{"formula": "amorphous 1:3:2 indium-gallium-zinc oxide", "case": "O atom (bonded to 3 Ga; 2.75 Å from the defect) at an O vacancy holding two H (charge +2; as one H on metal and a hydroxyl; the missing O was bonded to 2 Ga and 1 Zn; nearest metals Ga at 1.7 Å, Zn at 1.9 Å, Ga at 2.5 Å, Ga at 3.1 Å and In at 3.5 Å)", "xc": "DFT (r2SCAN)", "remark": "not checked against measurements; a learned potential made the glass; without the cell's charged background, about 0.2 eV higher per unit of positive charge; with the core hole its sign may differ", "O 1s XPS binding energy shift (initial-state approximation) referenced to the mean of all O sites in the defect-free film [eV]": 0.14, "initial-state O 1s core-level binding energy shift relative to the same atom in the defect-free structure [eV]": -0.21}
{"formula": "amorphous 4:2:3 indium-gallium-zinc oxide", "case": "O atom (bonded to 1 In and 2 Ga; 3.78 Å from the defect) at an O vacancy holding two H (charge 0; as two H on metals; the missing O was bonded to 3 In; nearest metals In at 2.0 Å, In at 2.2 Å, In at 2.3 Å, Ga at 3.0 Å and Zn at 3.1 Å)", "xc": "DFT (r2SCAN)", "remark": "not checked against measurements; a learned potential made the glass; with the core hole its sign may differ", "O 1s XPS binding energy shift (initial-state approximation) referenced to the mean of all O sites in the defect-free film [eV]": 0.59, "initial-state O 1s core-level binding energy shift relative to the same atom in the defect-free structure [eV]": 0.18}
{"formula": "amorphous gallium zinc oxide with an atomic Ga:Zn ratio of 1:1", "case": "O atom (bonded to 1 Ga and 3 Zn; 3.01 Å from the defect) at interstitial H (charge +1; as a hydroxyl; nearest metals Ga at 2.2 Å, Zn at 2.4 Å, Zn at 2.5 Å, Zn at 2.6 Å and Ga at 2.7 Å)", "xc": "DFT (r2SCAN)", "remark": "not checked against measurements; a learned potential made the glass; without the cell's charged background, about 0.2 eV higher per unit of positive charge; with the core hole its sign may differ", "O 1s XPS binding energy shift (initial-state approximation) referenced to the mean of all O sites in the defect-free film [eV]": 0.02, "initial-state O 1s core-level binding energy shift relative to the same atom in the defect-free structure [eV]": 0.13}
{"formula": "amorphous 5:1:3 indium-gallium-zinc oxide", "case": "O atom (bonded to 2 In and 1 Zn; to 3 In and 1 Zn without the defect; 3.50 Å from the defect) at interstitial H (charge -1; as H on metal; nearest metals Zn at 1.7 Å, In at 1.7 Å, Zn at 2.5 Å, In at 3.1 Å and In at 3.3 Å)", "xc": "DFT (r2SCAN)", "remark": "not checked against measurements; a learned potential made the glass; usually not the lowest form at this charge; without the cell's charged background, about 0.2 eV higher per unit of positive charge; with the core hole its sign may differ", "O 1s XPS binding energy shift (initial-state approximation) referenced to the mean of all O sites in the defect-free film [eV]": -0.08, "initial-state O 1s core-level binding energy shift relative to the same atom in the defect-free structure [eV]": -0.01}
{"formula": "am-InGaZnO4", "case": "O atom (bonded to 1 In, 1 Ga and 2 Zn; 2.92 Å from the defect) at an O vacancy holding one H (charge -1; as H on metal; the missing O was bonded to 2 In, 1 Ga and 1 Zn; nearest metals In at 1.6 Å, In at 2.0 Å, Zn at 2.2 Å, Ga at 3.3 Å and Ga at 3.4 Å)", "xc": "DFT (r2SCAN)", "remark": "not checked against measurements; a learned potential made the glass; metals trap two of the electrons, and in HSE06 such forms are almost never as stable as charge +1; without the cell's charged background, about 0.2 eV higher per unit of positive charge; with the core hole its sign may differ", "O 1s XPS binding energy shift (initial-state approximation) referenced to the mean of all O sites in the defect-free film [eV]": -0.04, "initial-state O 1s core-level binding energy shift relative to the same atom in the defect-free structure [eV]": -0.09}
{"formula": "amorphous 2:1:3 indium-gallium-zinc oxide", "case": "O atom (bonded to 2 In and 2 Zn; 2.43 Å from the defect) at an O vacancy holding one H (charge -1; as H on metal; the missing O was bonded to 2 In and 2 Zn; nearest metals Zn at 1.9 Å, In at 1.9 Å, Zn at 2.3 Å, In at 2.6 Å and Zn at 3.7 Å)", "xc": "DFT (r2SCAN)", "remark": "not checked against measurements; a learned potential made the glass; it may ionize in a larger cell; metals trap two of the electrons, and in HSE06 such forms are almost never as stable as charge +1; without the cell's charged background, about 0.2 eV higher per unit of positive charge; with the core hole its sign may differ", "O 1s XPS binding energy shift (initial-state approximation) referenced to the mean of all O sites in the defect-free film [eV]": 0.43, "initial-state O 1s core-level binding energy shift relative to the same atom in the defect-free structure [eV]": 0.48}
{"formula": "amorphous 1:1:2 indium-gallium-zinc oxide", "case": "O atom (bonded to 1 Ga and 3 Zn; 3.92 Å from the defect) at interstitial H (charge +1; as a hydroxyl; nearest metals Ga at 2.3 Å, Zn at 2.4 Å, Zn at 2.5 Å, Zn at 2.6 Å and In at 3.1 Å)", "xc": "DFT (r2SCAN)", "remark": "not checked against measurements; a learned potential made the glass; without the cell's charged background, about 0.2 eV higher per unit of positive charge; with the core hole its sign may differ", "O 1s XPS binding energy shift (initial-state approximation) referenced to the mean of all O sites in the defect-free film [eV]": 0.58, "initial-state O 1s core-level binding energy shift relative to the same atom in the defect-free structure [eV]": 0.14}
{"formula": "amorphous 3:1:2 indium-gallium-zinc oxide", "case": "O atom (bonded to 2 In and 2 Ga; 2.69 Å from the defect) at interstitial H (charge -1; as H on metal; nearest metals Ga at 1.7 Å, In at 1.9 Å, Zn at 2.2 Å, Ga at 3.0 Å and In at 3.4 Å)", "xc": "DFT (r2SCAN)", "remark": "not checked against measurements; a learned potential made the glass; the structure isn't a minimum in HSE06; usually not the lowest form at this charge; without the cell's charged background, about 0.2 eV higher per unit of positive charge; with the core hole its sign may differ", "O 1s XPS binding energy shift (initial-state approximation) referenced to the mean of all O sites in the defect-free film [eV]": 0.29, "initial-state O 1s core-level binding energy shift relative to the same atom in the defect-free structure [eV]": -0.32}
{"formula": "a-HfO2-coated a-InGa3Zn2O8", "case": "model's only O atom bonded to one Ga, one Hf, one In and one Zn in the amorphous InGa3Zn2O8 in a stack", "xc": "PBEsol on HSE06 geometries", "remark": "atoms' shifts narrowly missed their lab check; one small model of the interface", "initial-state O 1s core-level shift relative to the mean line inside amorphous InGa3Zn2O8 [eV]": -0.49}
{"formula": "amorphous indium gallium oxide with an atomic In:Ga ratio of 1:1", "case": "O atom (bonded to 3 In and 1 Ga; 3.10 Å from the defect) at interstitial H (charge -1; as a hydroxyl; nearest metals In at 2.4 Å, In at 2.5 Å, Ga at 2.8 Å, In at 2.9 Å and In at 3.0 Å)", "xc": "DFT (r2SCAN)", "remark": "not checked against measurements; a learned potential made the glass; it may ionize in a larger cell; metals trap two of the electrons, and in HSE06 such forms are almost never as stable as charge +1; includes a lasting rearrangement of the glass; without the cell's charged background, about 0.2 eV higher per unit of positive charge; with the core hole its sign may differ", "O 1s XPS binding energy shift (initial-state approximation) referenced to the mean of all O sites in the defect-free film [eV]": 0.03, "initial-state O 1s core-level binding energy shift relative to the same atom in the defect-free structure [eV]": -0.02}
{"formula": "amorphous In-Ga-Zn oxide (In:Ga:Zn = 1:2:1)", "case": "O atom (bonded to 2 Ga and 1 Zn; 3.48 Å from the defect) at interstitial H (charge -1; as a hydroxyl; nearest metals Zn at 2.3 Å, Zn at 2.4 Å, Ga at 2.5 Å, In at 2.7 Å and In at 3.0 Å)", "xc": "DFT (r2SCAN)", "remark": "not checked against measurements; a learned potential made the glass; metals trap two of the electrons, and in HSE06 such forms are almost never as stable as charge +1; without the cell's charged background, about 0.2 eV higher per unit of positive charge; with the core hole its sign may differ", "O 1s XPS binding energy shift (initial-state approximation) referenced to the mean of all O sites in the defect-free film [eV]": 0.08, "initial-state O 1s core-level binding energy shift relative to the same atom in the defect-free structure [eV]": 0.00}
{"formula": "amorphous In-Zn oxide (In:Zn = 5:1)", "case": "O atom (bonded to 4 In; 2.73 Å from the defect) at interstitial H (charge -1; as a hydroxyl; nearest metals In at 2.4 Å, In at 2.6 Å, In at 2.6 Å, In at 2.9 Å and In at 3.0 Å)", "xc": "DFT (r2SCAN)", "remark": "not checked against measurements; a learned potential made the glass; it may ionize in a larger cell; metals trap two of the electrons, and in HSE06 such forms are almost never as stable as charge +1; includes a lasting rearrangement of the glass; without the cell's charged background, about 0.2 eV higher per unit of positive charge; with the core hole its sign may differ", "O 1s XPS binding energy shift (initial-state approximation) referenced to the mean of all O sites in the defect-free film [eV]": -0.16, "initial-state O 1s core-level binding energy shift relative to the same atom in the defect-free structure [eV]": -0.21}
{"formula": "amorphous In-Ga-Zn oxide (In:Ga:Zn = 2:1:1)", "case": "O atom (bonded to 2 In and 1 Zn; 3.13 Å from the defect) at an O vacancy holding one H (charge +1; as H on metal; the missing O was bonded to 2 Ga and 1 Zn; nearest metals Ga at 1.8 Å, Zn at 1.9 Å, Ga at 2.6 Å, Ga at 2.7 Å and Ga at 3.7 Å)", "xc": "DFT (r2SCAN)", "remark": "not checked against measurements; a learned potential made the glass; without the cell's charged background, about 0.2 eV higher per unit of positive charge; with the core hole its sign may differ", "O 1s XPS binding energy shift (initial-state approximation) referenced to the mean of all O sites in the defect-free film [eV]": -0.32, "initial-state O 1s core-level binding energy shift relative to the same atom in the defect-free structure [eV]": 0.12}
{"formula": "am-In2O3", "case": "O atom (bonded to 3 In; 2.67 Å from the defect) at interstitial H (charge +1; as a hydroxyl; nearest metals In at 2.6 Å, In at 2.6 Å, In at 2.7 Å, In at 3.1 Å and In at 3.3 Å)", "xc": "DFT (r2SCAN)", "remark": "not checked against measurements; a learned potential made the glass; without the cell's charged background, about 0.2 eV higher per unit of positive charge; with the core hole its sign may differ", "O 1s XPS binding energy shift (initial-state approximation) referenced to the mean of all O sites in the defect-free film [eV]": 0.20, "initial-state O 1s core-level binding energy shift relative to the same atom in the defect-free structure [eV]": 0.07}
{"formula": "amorphous 5:1:6 indium-gallium-zinc oxide", "case": "O atom (bonded to 4 Zn; 3.12 Å from the defect) at interstitial H (charge +1; as a hydroxyl; nearest metals Zn at 2.6 Å, Zn at 2.6 Å, In at 2.6 Å, Zn at 2.8 Å and Zn at 2.8 Å)", "xc": "DFT (r2SCAN)", "remark": "not checked against measurements; a learned potential made the glass; includes a lasting rearrangement of the glass; without the cell's charged background, about 0.2 eV higher per unit of positive charge; with the core hole its sign may differ", "O 1s XPS binding energy shift (initial-state approximation) referenced to the mean of all O sites in the defect-free film [eV]": -0.08, "initial-state O 1s core-level binding energy shift relative to the same atom in the defect-free structure [eV]": 0.02}
{"formula": "amorphous indium zinc oxide with an atomic In:Zn ratio of 2:1", "case": "O atom (bonded to 1 In and 2 Zn; 2.63 Å from the defect) at an O vacancy holding two H (charge 0; as two H on metals; the missing O was bonded to 2 In and 2 Zn; nearest metals In at 2.1 Å, Zn at 2.2 Å, Zn at 2.3 Å, In at 2.3 Å and Zn at 3.3 Å)", "xc": "DFT (r2SCAN)", "remark": "not checked against measurements; a learned potential made the glass; with the core hole its sign may differ", "O 1s XPS binding energy shift (initial-state approximation) referenced to the mean of all O sites in the defect-free film [eV]": -0.23, "initial-state O 1s core-level binding energy shift relative to the same atom in the defect-free structure [eV]": -0.02}
{"formula": "amorphous In-Ga-Zn oxide (In:Ga:Zn = 3:2:1)", "case": "O atom (bonded to 1 In and 2 Ga; 3.12 Å from the defect) at interstitial H (charge -1; as a hydroxyl; nearest metals Zn at 2.3 Å, In at 2.5 Å, Ga at 2.6 Å, In at 2.8 Å and In at 3.4 Å)", "xc": "DFT (r2SCAN)", "remark": "not checked against measurements; a learned potential made the glass; it may ionize in a larger cell; metals trap two of the electrons, and in HSE06 such forms are almost never as stable as charge +1; without the cell's charged background, about 0.2 eV higher per unit of positive charge; with the core hole its sign may differ", "O 1s XPS binding energy shift (initial-state approximation) referenced to the mean of all O sites in the defect-free film [eV]": -0.46, "initial-state O 1s core-level binding energy shift relative to the same atom in the defect-free structure [eV]": 0.01}
{"formula": "amorphous 2:1:2 indium-gallium-zinc oxide", "case": "O atom (bonded to 2 In, 1 Ga and 1 Zn; 3.03 Å from the defect) at interstitial H (charge -1; as H on metal; nearest metals Ga at 1.7 Å, Ga at 1.8 Å, In at 2.7 Å, Zn at 3.0 Å and Ga at 3.3 Å)", "xc": "DFT (r2SCAN)", "remark": "not checked against measurements; a learned potential made the glass; usually not the lowest form at this charge; without the cell's charged background, about 0.2 eV higher per unit of positive charge; with the core hole its sign may differ", "O 1s XPS binding energy shift (initial-state approximation) referenced to the mean of all O sites in the defect-free film [eV]": 0.33, "initial-state O 1s core-level binding energy shift relative to the same atom in the defect-free structure [eV]": -0.04}
{"formula": "amorphous indium zinc oxide with an atomic In:Zn ratio of 1:3", "case": "O atom (bonded to 4 Zn; 3.68 Å from the defect) at interstitial H (charge +1; as a hydroxyl; nearest metals Zn at 2.5 Å, In at 2.6 Å, Zn at 2.6 Å, Zn at 2.6 Å and Zn at 2.6 Å)", "xc": "DFT (r2SCAN)", "remark": "not checked against measurements; a learned potential made the glass; without the cell's charged background, about 0.2 eV higher per unit of positive charge; with the core hole its sign may differ", "O 1s XPS binding energy shift (initial-state approximation) referenced to the mean of all O sites in the defect-free film [eV]": -0.03, "initial-state O 1s core-level binding energy shift relative to the same atom in the defect-free structure [eV]": 0.04}
{"formula": "amorphous 1:3:6 indium-gallium-zinc oxide", "case": "O atom (bonded to 1 Ga and 2 Zn; 3.93 Å from the defect) at an O vacancy holding one H (charge -1; as H on metal; the missing O was bonded to 1 Ga and 2 Zn; nearest metals Ga at 1.5 Å, Zn at 1.7 Å, Zn at 1.8 Å, Zn at 2.7 Å and Ga at 3.3 Å)", "xc": "DFT (r2SCAN)", "remark": "not checked against measurements; a learned potential made the glass; metals trap two of the electrons, and in HSE06 such forms are almost never as stable as charge +1; without the cell's charged background, about 0.2 eV higher per unit of positive charge; with the core hole its sign may differ", "O 1s XPS binding energy shift (initial-state approximation) referenced to the mean of all O sites in the defect-free film [eV]": 0.17, "initial-state O 1s core-level binding energy shift relative to the same atom in the defect-free structure [eV]": -0.16}
{"formula": "amorphous In-Ga-Zn oxide (In:Ga:Zn = 4:1:1)", "case": "O atom (bonded to 1 In and 2 Zn; 2.97 Å from the defect) at interstitial H (charge +1; as a hydroxyl; nearest metals In at 2.7 Å, Ga at 2.7 Å, In at 2.7 Å, In at 2.8 Å and In at 2.9 Å)", "xc": "DFT (r2SCAN)", "remark": "not checked against measurements; a learned potential made the glass; without the cell's charged background, about 0.2 eV higher per unit of positive charge; with the core hole its sign may differ", "O 1s XPS binding energy shift (initial-state approximation) referenced to the mean of all O sites in the defect-free film [eV]": -0.28, "initial-state O 1s core-level binding energy shift relative to the same atom in the defect-free structure [eV]": 0.05}
{"formula": "amorphous indium gallium oxide with an atomic In:Ga ratio of 3:1", "case": "O atom (bonded to 3 In and 1 Ga; 2.71 Å from the defect) at interstitial H (charge +1; as a hydroxyl; nearest metals In at 2.5 Å, In at 2.7 Å, In at 2.7 Å, Ga at 2.8 Å and Ga at 2.9 Å)", "xc": "DFT (r2SCAN)", "remark": "not checked against measurements; a learned potential made the glass; includes a lasting rearrangement of the glass; without the cell's charged background, about 0.2 eV higher per unit of positive charge; with the core hole its sign may differ", "O 1s XPS binding energy shift (initial-state approximation) referenced to the mean of all O sites in the defect-free film [eV]": 0.21, "initial-state O 1s core-level binding energy shift relative to the same atom in the defect-free structure [eV]": 0.13}
{"formula": "amorphous 2:3:1 indium-gallium-zinc oxide", "case": "O atom (bonded to 1 In and 2 Ga; 2.98 Å from the defect) at an O vacancy holding one H (charge -1; as H on metal; the missing O was bonded to 1 In and 2 Ga; nearest metals Ga at 1.6 Å, Ga at 2.2 Å, In at 2.5 Å, Ga at 2.7 Å and Ga at 3.5 Å)", "xc": "DFT (r2SCAN)", "remark": "not checked against measurements; a learned potential made the glass; it may ionize in a larger cell; metals trap two of the electrons, and in HSE06 such forms are almost never as stable as charge +1; without the cell's charged background, about 0.2 eV higher per unit of positive charge; with the core hole its sign may differ", "O 1s XPS binding energy shift (initial-state approximation) referenced to the mean of all O sites in the defect-free film [eV]": -0.63, "initial-state O 1s core-level binding energy shift relative to the same atom in the defect-free structure [eV]": -0.42}